First-principles data

We ran r²SCAN on a P_Al substitutional defect at the Σ5 (310)[001] symmetric tilt GB in CuAl₂ (θ) (solute coverage of one atom per 0.91 nm²) (remark: not checked against measurements) and found that its Rice-Wang change in the work of separation per solute atom (negative if embrittling) (solute at its most stable site on either fracture surface) is -0.63 eV, its change in the work of separation per area (solute at its most stable site on either fracture surface) is -0.11 J/m² and its free-surface segregation energy from a substitutional site in bulk CuAl2 (negative if bound) (solute at its most stable site on either fracture surface) is -1.14 eV.
When H solute at the Σ5(210)[001] STGB in bcc Mo (solute coverage of one atom per 0.89 nm²) is calculated with RPBE (remark: only its sign in r2SCAN was checked against measurements), the Rice-Wang change in the work of separation per solute atom (negative if embrittling) (solute at its most stable site on either fracture surface) is -0.68 eV.
We ran r²SCAN on sulfur substituted for nickel at the (101) twin boundary in MnP-structured NiSi (solute coverage of one atom per 1.01 nm²) (remark: not checked against measurements; the fracture surfaces are metastable) and found that its Rice-Wang change in the work of separation per solute atom (negative if embrittling) (solute left where the cleavage finds it) is -2.39 eV, its change in the work of separation per area (solute left where the cleavage finds it) is -0.38 J/m² and its free-surface segregation energy from a substitutional site in bulk NiSi (negative if bound) (solute left where the cleavage finds it) is -4.23 eV.
We ran GGA-PBEsol on grain-boundary C in bcc W, S3 (111)[11̄0] symmetric tilt boundary (solute coverage of one atom per 0.70 nm²) (remark: only its sign in r2SCAN was checked against measurements) and found that its Rice-Wang change in the work of separation per solute atom (negative if embrittling) (solute at its most stable site on either fracture surface) is 1.20 eV.
We ran RPBE on interstitial O at the coincidence interface of C54 TiSi2(001) with bcc Ta(110) (one solute atom per 1.18 nm², matched at 6:15 surface cells, rotated by 10.7°, Ta strained by 1.6% and 0.2%, with a the shortest axis and c the longest) (remark: the same calculation in r2SCAN missed its lab check; an idealized interface, with no sites tried inside the Ta; the conductor would break within itself first) and found that its Rice-Wang change in the work of separation per solute atom (negative if embrittling) (solute on the TiSi2 fracture surface) is -0.77 eV.
When O at the coincidence interface of Cu(111) with Ta-terminated trigonal Ta2N(0001) (one solute atom per 0.72 nm², matched at 13:9 surface cells, rotated by 13.9°, Ta2N strained by -1.2% and -1.2%) is calculated with RPBE (remark: the same calculation in r2SCAN missed its lab check; an idealized interface, with no sites tried inside the Ta2N; the conductor would break within itself first), the Rice-Wang change in the work of separation per solute atom (negative if embrittling) (solute on the Cu fracture surface) is 0.69 eV.
We ran GGA-PBEsol on Cl at the coincidence interface of Ir(111) with β-Si3N4(0001) (one solute atom per 1.60 nm², matched at 25:3 surface cells, rotated by 30°, Si3N4 strained by 3.2% and 3.2%) (remark: the same calculation in r2SCAN missed its lab check; an idealized interface, with no sites tried inside the Si3N4; includes a transfer of charge that parted faces wouldn't have) and found that its Rice-Wang change in the work of separation per solute atom (negative if embrittling) (solute on the Si3N4 fracture surface) is -1.90 eV.
When P-doped Σ3 (112)[11̄0] symmetric tilt grain boundary of fcc Rh (solute coverage of one atom per 0.71 nm²) is calculated with r²SCAN (remark: only its sign was checked against measurements), the Rice-Wang change in the work of separation per solute atom (negative if embrittling) (solute at its most stable site on either fracture surface) is -1.11 eV and the change in the work of separation per area (solute at its most stable site on either fracture surface) is -0.25 J/m².
When C on the Si site at the (114)[11̄0] symmetric tilt grain boundary in C11b WSi₂ (solute coverage of one atom per 0.82 nm²) is calculated with GGA-PBEsol (remark: not checked against measurements), the Rice-Wang change in the work of separation per solute atom (negative if embrittling) (solute left where the cleavage finds it) is 0.90 eV.
We ran GGA-PBEsol on Ti at the coincidence heterointerface of Cu(111) on Si-terminated 3C-SiC(111) (one solute per 0.72 nm² of interface, lattice-matched at 13:9 surface cells with a 13.9° twist, mismatch strain of -1.4% and -1.4% taken up by SiC) (remark: the same calculation in r2SCAN missed its lab check; an idealized interface, with no sites tried inside the SiC; the conductor would break within itself first; includes a transfer of charge that parted faces wouldn't have) and found that its Rice-Wang change in the work of separation per solute atom (negative if embrittling) (solute on the SiC fracture surface) is 0.56 eV.
We ran GGA-PBEsol on interfacial Si in the Cu(111)/Ta-TaN(0001) coincidence interface (Ta-terminated TaN, WC structure type) (one solute per 0.66 nm² of interface, lattice-matched at 4:3 surface cells with a 30° twist, mismatch strain of -0.6% and -0.6% taken up by TaN) (remark: the same calculation in r2SCAN missed its lab check; an idealized interface, with no sites tried inside the TaN; the conductor would break within itself first) and found that its Rice-Wang change in the work of separation per solute atom (negative if embrittling) (solute on the TaN fracture surface) is 0.35 eV.
We ran r²SCAN on Mn at the Σ13 (431)[-111] symmetric tilt grain boundary in fcc Cu (one solute atom per 0.98 nm²) (remark: only its sign was checked against measurements) and found that its Rice-Wang change in the work of separation per solute atom (negative if embrittling) (solute at its most stable site on either fracture surface) is 0.24 eV and its change in the work of separation per area (solute at its most stable site on either fracture surface) is 0.04 J/m².
We ran r²SCAN on As substituting for Si at the coincidence interface of tetragonal MoSi2(110) with Ta-terminated WC-type TaN(0001) (one solute atom per 0.71 nm², matched at 4:9 surface cells, rotated by 0.1°, TaN strained by 2.8% and 2.5%) (remark: this method missed its lab check; an idealized interface, with no sites tried inside the TaN; the host has moments that may be an artifact; the conductor would break within itself first) and found that its Rice-Wang change in the work of separation per solute atom (negative if embrittling) (solute on the TaN fracture surface) is -2.46 eV and its change in the work of separation per area (solute on the TaN fracture surface) is -0.56 J/m².
We ran GGA-PBEsol on C segregated to the coincidence interface between Mo(110) and N-terminated wurtzite AlN(0001̄) (one solute per 0.84 nm² of interface, lattice-matched at 6:5 surface cells with a 19.5° twist, mismatch strain of 1.4% and -0.6% taken up by AlN) (remark: the same calculation in r2SCAN missed its lab check; an idealized interface, with no sites tried inside the AlN; includes a transfer of charge that parted faces wouldn't have) and found that its Rice-Wang change in the work of separation per solute atom (negative if embrittling) (solute on the AlN fracture surface) is -2.75 eV.
We ran GGA-PBEsol on Ru at the Ir(111)/α-quartz SiO₂(0001) coincidence interface with O-terminated SiO₂ (one solute per 0.83 nm² of interface, lattice-matched at 13:4 surface cells with a 13.9° twist, mismatch strain of -0.4% and -0.4% taken up by SiO₂) (remark: the same calculation in r2SCAN missed its lab check; an idealized interface, with no sites tried inside the SiO2; the partner has distorted; the fracture surfaces are metastable; the bare oxygen-rich face may have a lower form) and found that its Rice-Wang change in the work of separation per solute atom (negative if embrittling) (solute on the Ir fracture surface) is 0.26 eV.
When Si at the Σ11 (113)[11̄0] symmetric tilt grain boundary of fcc Ir (solute coverage of one atom per 0.86 nm²) is calculated with GGA-PBEsol (remark: only its sign in r2SCAN was checked against measurements), the Rice-Wang change in the work of separation per solute atom (negative if embrittling) (solute at its most stable site on either fracture surface) is -1.33 eV.
We ran RPBE on Cu at the Σ13 (314̄0) symmetric tilt grain boundary about [0001] in hcp Ru (solute coverage of one atom per 0.83 nm²) (remark: only its sign in r2SCAN was checked against measurements; the host has moments that may be an artifact) and found that its Rice-Wang change in the work of separation per solute atom (negative if embrittling) (solute left where the cleavage finds it) is -0.65 eV.
We ran r²SCAN on Ni at the coincidence interface of Cu(111) with Ru(0001) (one solute atom per 0.72 nm², matched at 13:12 surface cells, rotated by 16.1°, Ru strained by -2.7% and -2.7%) (remark: this method missed its lab check; an idealized interface, with no sites tried inside the Ru; the conductor would break within itself first) and found that its Rice-Wang change in the work of separation per solute atom (negative if embrittling) (solute on the Cu fracture surface) is 0.08 eV and its change in the work of separation per area (solute on the Cu fracture surface) is 0.02 J/m².
When Si at the coincidence interface of Ru(0001) with Ti-terminated TiN(111) (one solute atom per 1.01 nm², matched at 16:13 surface cells, rotated by 13.9°, TiN strained by 0.3% and 0.3%) is calculated with GGA-PBEsol (remark: the same calculation in r2SCAN missed its lab check; an idealized interface, with no sites tried inside the TiN; the conductor would break within itself first), the Rice-Wang change in the work of separation per solute atom (negative if embrittling) (solute on the TiN fracture surface) is 0.74 eV.
We ran RPBE on N at the Mo(001)/TiN(001) coincidence interface (one solute per 0.79 nm² of interface, lattice-matched at 8:9 surface cells with a 45° twist, mismatch strain of -0.7% and -0.7% taken up by TiN) (remark: the same calculation in r2SCAN missed its lab check; an idealized interface, with no sites tried inside the TiN) and found that its Rice-Wang change in the work of separation per solute atom (negative if embrittling) (solute on the TiN fracture surface) is 2.05 eV.
When Cu substituted for Si at the (211) twin boundary of C11b-type MoSi₂ (solute coverage of one atom per 0.85 nm²) is calculated with GGA-PBEsol (remark: not checked against measurements), the Rice-Wang change in the work of separation per solute atom (negative if embrittling) (solute at its most stable site on either fracture surface) is 0.22 eV.
We ran GGA-PBEsol on a Cl_Co substitutional defect at the Σ5 (310)[001] symmetric tilt GB in CoSi₂ (fluorite) (solute coverage of one atom per 0.89 nm²) (remark: not checked against measurements; the fracture surfaces are metastable) and found that its Rice-Wang change in the work of separation per solute atom (negative if embrittling) (solute at its most stable site on either fracture surface) is -4.80 eV.
When F at the Mo/β-Si₃N₄ coincidence phase boundary, (110) plane of Mo against (0001) plane of β-Si₃N₄ (one solute per 1.05 nm² of interface, lattice-matched at 15:2 surface cells with a 19.5° twist, mismatch strain of 3.6% and 1.5% taken up by Si₃N₄) is calculated with GGA-PBEsol (remark: the same calculation in r2SCAN missed its lab check; an idealized interface, with no sites tried inside the Si3N4; a lower, rearranged form isn't counted; the fracture surfaces are metastable), the Rice-Wang change in the work of separation per solute atom (negative if embrittling) (solute on the Mo fracture surface) is -0.92 eV.
We ran GGA-PBEsol on B segregated to the Ir(111)/Ru(0001) coherent interface (solute coverage 1 atom per 0.77 nm², 1:1 coincidence cell, 0° rotation, Ru strained 0.5% and 0.5%) (remark: the same calculation in r2SCAN missed its lab check; an idealized interface, with no sites tried inside the Ru; the conductor would break within itself first) and found that its Rice-Wang change in the work of separation per solute atom (negative if embrittling) (solute on the Ir fracture surface) is -1.04 eV.
When Cl substituting for Si at the coincidence interface of Si-terminated CoSi2(111) with two sheets of graphene (one solute in every 1.10 nm², 3:7 surface cells coincident, 10.9° twist, graphene lattice strained by 0.1% and 0.1%) is calculated with RPBE+D4 (remark: the same calculation in r2SCAN missed its lab check; an idealized interface, with no sites tried inside the graphene), the Rice-Wang change in the work of separation per solute atom (negative if embrittling) (solute on the CoSi2 fracture surface) is -0.18 eV.
We ran r²SCAN on S substituting for Ni at the coincidence interface of Pnma NiSi(010) with Ta-terminated WC-type TaN(0001) (one solute per 1.42 nm² of interface, lattice-matched at 5:19 surface cells with a 7.4° twist, mismatch strain of 3.5% and -3% taken up by TaN) (remark: this method missed its lab check; an idealized interface, with no sites tried inside the TaN; the host has moments that may be an artifact; the conductor would break within itself first) and found that its Rice-Wang change in the work of separation per solute atom (negative if embrittling) (solute on the NiSi fracture surface) is -2.47 eV and its change in the work of separation per area (solute on the NiSi fracture surface) is -0.28 J/m².
We ran RPBE on interfacial N in the Ir(111)/Ta-TaN(0001) coincidence interface (Ta-terminated TaN, WC structure type) (one solute per 1.02 nm² of interface, lattice-matched at 16:13 surface cells with a 13.9° twist, mismatch strain of 2.7% and 2.7% taken up by TaN) (remark: the same calculation in r2SCAN missed its lab check; an idealized interface, with no sites tried inside the TaN; the conductor would break within itself first) and found that its Rice-Wang change in the work of separation per solute atom (negative if embrittling) (solute on the Ir fracture surface) is -0.24 eV.
We ran GGA-PBEsol on chlorine at the coincidence interface joining Rh(111) to bcc Ta(110) (solute coverage 1 atom per 0.75 nm², 6:5 coincidence cell, 19.5° rotation, Ta strained -0.4% and -2.4%) (remark: the same calculation in r2SCAN missed its lab check; an idealized interface, with no sites tried inside the Ta; the conductor would break within itself first) and found that its Rice-Wang change in the work of separation per solute atom (negative if embrittling) (solute on the Rh fracture surface) is -3.99 eV.
When W at the coincidence interface of Ru(0001) with β-Si₃N₄(0001) (one solute per 1.58 nm² of interface, lattice-matched at 25:3 surface cells with a 30° twist, mismatch strain of 2.6% and 2.6% taken up by Si₃N₄) is calculated with r²SCAN (remark: this method missed its lab check; an idealized interface, with no sites tried inside the Si3N4; may not be fully relaxed), the Rice-Wang change in the work of separation per solute atom (negative if embrittling) (solute on the Ru fracture surface) is 0.06 eV and the change in the work of separation per area (solute on the Ru fracture surface) is 0.01 J/m².
We ran RPBE on Cl substituting for W at the coincidence interface of tetragonal WSi2(110) with Si-terminated 3C-SiC(111) (one solute atom per 0.71 nm², matched at 4:9 surface cells, rotated by 0.2°, SiC strained by -1.7% and -2.5%) (remark: the same calculation in r2SCAN missed its lab check; an idealized interface, with no sites tried inside the SiC) and found that its Rice-Wang change in the work of separation per solute atom (negative if embrittling) (solute on the WSi2 fracture surface) is -3.05 eV.
We ran RPBE on P substituting for Al at the Σ5 (310)[001] symmetric tilt grain boundary in CsCl-type RhAl (one solute atom per 0.84 nm²) (remark: not checked against measurements) and found that its Rice-Wang change in the work of separation per solute atom (negative if embrittling) (solute left where the cleavage finds it) is -0.62 eV.
We ran r²SCAN on Cu substituting for Al at the Σ5 (210)[001] symmetric tilt grain boundary in L12 Al3Sc (one solute atom per 1.12 nm²) (remark: not checked against measurements) and found that its Rice-Wang change in the work of separation per solute atom (negative if embrittling) (solute left where the cleavage finds it) is 0.83 eV, its change in the work of separation per area (solute left where the cleavage finds it) is 0.12 J/m² and its free-surface segregation energy from a substitutional site in bulk Al3Sc (negative if bound) (solute left where the cleavage finds it) is 0.20 eV.